PbO₂ (lead dioxide) (Pnma), Ta-on-Pb substitution (TaPb), 1 in 8 by HSE (remark: doubtful: it includes the strain energy of another functional's geometry) → energy of substitution -7.86 eV
Cr2Pd9Zn (P4/mmm), Fe substituting for Cr, 1 in 8 by GGA-PBEsol (remark: not the ground state) → energy of substitution -0.10 eV
LiNbO2 (P63/mmc), Na substituting for Nb, 1 in 8 by MACE-MPA-0 (machine-learned potential) → energy of substitution 1.63 eV
beta-silicon carbide, Mn-on-Si substitution (MnSi), 1 in 16 by PET-OMat-S (machine-learned potential) → energy of substitution 2.74 eV
Ta₃Nb₃AsP₅ (P1), W-on-Ta substitution (WTa) (next to 4 As and 2 P), 1 in 12 by PET-MAD-S 1.6 (machine-learned potential) → energy of substitution 1.35 eV
Cr₄AlB₆ MAB phase, In-on-Al substitution (InAl), 1 in 4 by GGA-PBEsol → energy of substitution 1.98 eV
Zr3CuAl3Si2 (P31m), Pb substituting for Al, 1 in 9 by DFT-LDA (remark: doubtful: it includes the strain energy of another functional's geometry) → energy of substitution 2.20 eV
HgZn2O3 (Fdd2), In substituting for Zn (site 1 of 3), 1 in 8 by optPBE-vdW (remark: doubtful: it includes the strain energy of another functional's geometry) → energy of substitution -0.25 eV
ScPt₂Zn₃ (P6/mmm), Hf-on-Sc substitution (HfSc), 1 in 6 by GGA-PBEsol → energy of substitution 0.46 eV
Cu2Al3 (P-3m1), Co substituting for Cu, 1 in 12 by vdW-DF-C09 (remark: doubtful: it includes the strain energy of another functional's geometry) → energy of substitution -1.71 eV
Ta₂PdSe₆ (C2/m), Cl-on-Se substitution (ClSe) (site 3 of 3), 1 in 30 by r2SCAN+D3(BJ) → energy of substitution -0.64 eV
Ga₇AlN₅As₃ (P3m1), Sn-on-Ga substitution (SnGa) (next to 1 N), 1 in 14 by r²SCAN → energy of substitution 2.39 eV